DFT-PBEsol gives a Pb_Al center (site 2 of 3) in CoAl5 (space group P-3m1, trigonal) (site fraction 1/20) a density of states N(E) averaged over approximately EF ± 0.4 eV of 0.537 states/eV per atom, a spin polarization near the Fermi level of -13.53 %, a net magnetic moment of the simulation cell (spin only) of 1.811 μ_B and a largest local spin magnetic moment μ_spin of 0.524 μ_B.
DFT-r2SCAN predicts that a neutral Pt_Ga center (10-fold site) in BaPt2CuGa4 (space group R-3m, rhombohedral) (32-site supercell) has an average displacement of first-nearest-neighbor atoms away from the defect site of 0.013 Å and a maximum atomic displacement in the host lattice of 0.395 Å.
BEEF-vdW predicts that scandium monosulphide(11-20) (space group P63/mmc, hexagonal) (5.4 Å thick) (remark: doubtful: it includes the strain energy of another functional's geometry) has a surface energy of 1.08 J/m².
rVV10 gives NbW2Se6 (space group Cm, monoclinic) an average volume per atom of 21.7 Å³/atom.
SevenNet-0 (machine-learned potential) gives a neutral V_As center in AsP3 (space group R3m, rhombohedral) (As-rich environment, 64 atoms per supercell) (remark: doubtful: it includes the strain energy of another functional's geometry) a ΔEf of 1.55 eV.
DFT-r2SCAN gives β-NaFeO2-type cadmium germanium nitride(010) (13.7 Å thick) a surface energy of 1.62 J/m².
DFT-PBEsol gives TaV5W6 (space group Immm, orthorhombic) an elastic Debye temperature θD of 310.2 K.
DFT-PBEsol predicts that a neutral V_Au center (site 1 of 2) in Sr2Au3Bi (space group Fmmm, orthorhombic) (36-site supercell) has a density of states N(E) averaged over approximately EF ± 0.4 eV of 0.317 states/eV per atom.